## Nd2Zr2O7 (Fd-3m), ion: Cu, by: interstitial, directions: 1
a search for hops corrected in HSE06 (with a learned potential, which alone relaxed some or all structures) results
remark: here with no correction for the supercell's size
migration barrier for interstitial Cu along the easiest path, by HSE06: 1.43 eV